{"formula": "one Sb atom on free-standing graphene with a divacancy rebuilt as three pentagons and three heptagons", "xc": "rev-vdW-DF2 on r2SCAN+rVV10 geometries", "remark": "the same calculation in r2SCAN+rVV10 missed its lab check", "binding energy at the most stable site, relative to the free atom (positive = bound) [eV]": 0.88, "energy at the top of the pass-through barrier, relative to the atom far from the sheet [eV]": 5.06, "lowest-energy-site energy with respect to an adatom on the pristine monolayer [eV]": -0.70, "energy difference between the penetration transition state and an adatom on the pristine sheet, positive if the transition state is higher [eV]": 5.24}
{"formula": "gaseous GeF3⁻", "case": "singlet, anion of: trifluorogermyl radical", "xc": "ωB97X-D3(BJ)", "Ge–F distance (center to ligand) [angstrom]": 1.820, "angle between two Ge–F bonds [degrees]": 95}
{"formula": "gaseous RuHF3", "case": "name: trifluorohydridoruthenium", "xc": "r2SCAN-D4//ωB97X-D3(BJ)", "remark": "not checked against measurements; a ground state's spin is unsure", "vertical ionization energy [eV]": 10.24, "IP_ad [eV]": 10.06, "vertical electron affinity (VEA) [eV]": 1.31, "EA (adiabatic) [eV]": 3.18}
{"formula": "reaction of MoO₂F₂ with HCl to form MoO₂ClF and HF in the gas phase", "xc": "PW6B95-D3(BJ)//ωB97X-D3(BJ)", "remark": "the same calculation in ωB97M-V missed its lab check on transition metals' reaction enthalpies", "enthalpy of reaction at 298 K [kJ mol⁻¹]": -2.0}
{"formula": "pristine W(110)", "case": "reaction Mo(CO)6 → Mo(CO)5* + CO* at a full inhibitor layer of 1,2,4-triazole (bound by triazole → C2H3N3*; 2.7 per nm²), less one molecule per cell,, A = 1.48 nm² per cell", "xc": "r2SCAN+rVV10", "remark": "not checked against measurements", "reaction energy to the adsorbed products, relative to the separated reactants [eV]": -4.60}
{"formula": "amorphous Ga-Zn oxide (Ga:Zn = 2:1)", "case": "O atom (bonded to 2 Ga and 1 Zn; 3.26 Å from the defect) at an O vacancy holding one H (charge -1; as H on metal; the missing O was bonded to 2 Ga and 2 Zn; nearest metals Ga at 1.1 Å, Ga at 1.7 Å, Zn at 2.5 Å, Ga at 3.2 Å and Zn at 3.4 Å)", "xc": "r2SCAN", "remark": "such values missed their lab check; a learned potential made the glass; metals trap two of the electrons, and in HSE06 such forms are almost never as stable as charge +1; includes a lasting rearrangement of the glass", "electric quadrupole coupling constant C_Q of the O-17 nucleus [MHz]": 6.11, "asymmetry parameter of the nuclear quadrupole interaction": 0.45}
{"formula": "gas-phase reaction TiCp2Et2 → TiCp2Et + Et", "xc": "a collision-limit estimate on ωB97M(2)//PBE0-D3(BJ)", "remark": "not checked against measurements", "upper limit of log10 k∞ (k∞ in s⁻¹) at 200 °C": 1.8, "upper limit of log10 k∞ (k∞ in s⁻¹) at 300 °C": 5.1, "upper limit of log10 k∞ (k∞ in s⁻¹) at 400 °C": 7.4}
{"formula": "gaseous CH3OSiH2SiH3", "xc": "ωB97X-D3(BJ)", "μ_tot [D]": 1.21}
{"formula": "InRhLu", "sg": "Pnma", "case": "geometry optimized at the r²SCAN level, axis convention b < a < c", "xc": "r2SCAN", "G/A (ballistic) across (111) [×10¹⁵ S/m²]": 0.502}
{"formula": "Si(001)-(2×1):H with rebonded SB steps", "case": "reaction H* + H* → H2(g) (recombinative desorption) at the two atoms of the upper terrace's last dimer (Ge-H and Ge-H), A = 4.73 nm² per surface cell", "xc": "transition-state theory on RPBE//r2SCAN+rVV10", "remark": "r2SCAN+rVV10 missed its lab check on barriers", "common logarithm of the reaction rate constant over the barrier (s⁻¹) at T = 400 °C": 0.6, "common logarithm of the reaction rate constant over the barrier (s⁻¹) at T = 600 °C": 3.7, "common logarithm of the reaction rate constant over the barrier (s⁻¹) at T = 800 °C": 5.6, "common logarithm of the reaction rate constant over the barrier (s⁻¹) at T = 1000 °C": 6.9}
{"formula": "Zr2InC MAX phase", "sg": "P63/mmc", "case": "r2SCAN structure", "xc": "PBEsol + Boltzmann transport with a constant mean free path", "remark": "not checked against measurements", "orbital MR (B ⊥ I, Bλ = 100 T nm, three-axis average) [%]": 1.5, "orbital MR (B ⊥ I, Bλ = 1000 T nm, three-axis average) [%]": 54, "longitudinal orbital MR (three-axis average, field × mean free path = 100 T nm) [%]": 0.21, "longitudinal orbital MR (three-axis average, field × mean free path = 1000 T nm) [%]": 4.3}
{"formula": "gaseous BiMe2⁻", "case": "singlet, anion of: dimethylbismuth", "xc": "ωB97X-D3(BJ)", "ZPE correction [eV]": 1.914}